Calculated properties

r2SCAN+rVV10 run on C8H14NO7V (P-1) finished: distance to the next valence band = 0.23 eV
r2SCAN+rVV10 run on AuBaBiTe3 (P21/m) finished: distance to the next valence band = 0.51 eV
r2SCAN+rVV10 run on Sr2SI2 (R-3m) finished: distance to the next valence band = 0.00 eV
r2SCAN run on Cu2O7S2 (C2/c) finished: distance to the next valence band = 0.02 eV
r2SCAN+rVV10 run on ClHI2K4 (P2/m) finished: distance to the next valence band = 0.42 eV
r2SCAN+rVV10 run on In2Po4Ra (I422) finished: distance to the next valence band = 0.20 eV
r2SCAN run on H6PdRa2 (Cmce) finished: distance to the next valence band = 0.00 eV
r2SCAN+rVV10 run on KMgInCl6 (P-31c) finished: distance to the next valence band = 0.00 eV